Computed values

| Crystal | Case | Functional | Mo–oxo Wiberg bond index | Minimum molybdenum–hydroxide Wiberg bond index | WBI_max(Mo–OH) |
|---|---|---|---|---|---|
| [MoO(OH)₅]²⁻ dianion in the aqueous phase | distorted octahedral, doublet | ωB97M-V/SMD//B3LYP-D4 with no outer waters | 1.70 | 0.41 | 0.60 |